Simulation summary

At the rev-vdW-DF2//r²SCAN+rVV10 level, the etch step (*Si)2(*SiBr)SiBr + H2O(g) → (*Si)2(*SiBr)Si(OH) + HBr(g) (H2O replacing Br) on Br-Si(100) surface (2×1, 1 Br on each dimer atom) (simulation box with 1.18 nm² in-plane area) (remark: r2SCAN+rVV10 missed its lab check on barriers; a higher saddle may lie on the way; the saddle covers only a later part of the step; the saddle may be that of another motion) shows an Ea (from the adsorbed state) of 0.80 eV, a transition-state energy relative to the separated reactants of 0.53 eV and a maximum energy increase from any state to any later state along the reaction path, counting desorption of 0.80 eV.

At the HSE06-D3(BJ)//r²SCAN+rVV10 level, the reaction F* + H* → HF(g) (recombinative desorption) at two bonded surface atoms (Si-F and C-H) on otherwise hydrogen-covered (11-20) face of 4H-SiC (simulation box cross-sectional area: 1.07 nm2) (remark: r2SCAN+rVV10 missed its lab check on barriers) shows an Ea of 3.89 eV, an activation barrier for the reverse reaction, starting from the adsorbed products of 0.06 eV and an overall barrier height including desorption, max(Ej − Ei) over all states i and later states j of 4.45 eV.